Computed values

formula	functional	Ta–N interatomic distance for the bond that reacts in the first reactant [Å]	Mayer bond order of the first reactant's reacting tantalum–nitrogen bond	net charge on the Ta atom in reactant 1 by Hirshfeld partitioning [e]	r_Si–Si (reacting bond, reactant 2) [Å]	Mayer bond index of the reacting Si–Si bond of the second reactant	Hirshfeld charge q(Si) at the reaction centre of the second reactant [e]
gas-phase ligand exchange between Ta(N(CH$_{3}$)$_{2}$)5 and Si$_{2}$H$_{6}$ yielding Ta(N(CH$_{3}$)$_{2}$)4(SiH$_{3}$) and SiH$_{3}$N(CH$_{3}$)$_{2}$	ωB97X-D3(BJ)	2.02	1.10	0.73	2.33	0.95	0.2